Crystal, Case, Functional, Remark, Result
T-phase (P4mm) PbZr₀.₅Ti₀.₅O₃ (001) layer between two grounded Cu (001) contacts, "17 cation planes thick, ending in (Zr,Ti)O2, ordered alloy, fcc Cu strained to fit the film, abrupt single-domain model, planes counted from the interface that the polarization points away from", r2SCAN+rVV10, not checked against measurements, average cation charge from Bader analysis in cation layer 13 2.47 e; average cation charge from Bader analysis in cation layer 14 1.40 e; average cation charge from Bader analysis in cation layer 15 2.47 e; average cation charge from Bader analysis in cation layer 16 1.39 e; average cation charge from Bader analysis in cation layer 17 2.28 e
(001)-oriented ferroelectric BaTiO₃ film (P4mm) sandwiched between short-circuited rhodium-terminated RhAl(001) electrodes, "16 cation planes thick, ending in TiO2 below and BaO above, CsCl-type RhAl strained to fit the film, abrupt single-domain model, polarized toward the top interface, reached by spontaneous reversal from the opposite polarity, planes counted from the interface that the polarization points away from", r2SCAN+rVV10, not checked against measurements; the electrode is strained by up to 5.7%, average cation charge from Bader analysis in cation layer 13 2.28 e; average cation charge from Bader analysis in cation layer 14 1.56 e; average cation charge from Bader analysis in cation layer 15 2.27 e; average cation charge from Bader analysis in cation layer 16 1.51 e
T-phase (P4mm) PbTiO₃ (001) layer between two grounded Pt (001) contacts, "17 cation planes thick, ending in TiO2, fcc Pt strained to fit the film, abrupt single-domain model, with Hf in place of all the outermost cations at its top interface, polarized away from the top interface, planes counted from the interface that the polarization points away from", r2SCAN+rVV10, not checked against measurements, average cation charge from Bader analysis in cation layer 13 2.29 e; average cation charge from Bader analysis in cation layer 14 1.43 e; average cation charge from Bader analysis in cation layer 15 2.28 e; average cation charge from Bader analysis in cation layer 16 1.43 e; average cation charge from Bader analysis in cation layer 17 2.12 e
T-phase (P4mm) PbTiO₃ (001) layer between two grounded Ag (001) contacts, "17 cation planes thick, ending in PbO, fcc Ag strained to fit the film, abrupt single-domain model, planes counted from the interface that the polarization points away from", r2SCAN+rVV10, not checked against measurements; the electrode is strained by up to 5.0%, average cation charge from Bader analysis in cation layer 13 1.44 e; average cation charge from Bader analysis in cation layer 14 2.31 e; average cation charge from Bader analysis in cation layer 15 1.43 e; average cation charge from Bader analysis in cation layer 16 2.30 e; average cation charge from Bader analysis in cation layer 17 1.14 e